formula; space group; method; lowest zone-centre optic mode frequency (negative when imaginary) [cm⁻¹]
orthorhombic AuGa2Hg; Cmcm; PET-OMat-S (machine-learned potential); 21.56